With HSE06, we obtain for LiSbF6 in R-3, #148 a calculated smallest direct gap of 7.36 eV and a calculated electronic band gap Eg with SOC included of 7.34 eV.
Calculations on Mg3Ga2S6 in R3, #146 with HSE06 yield a calculated smallest direct gap of 3.21 eV.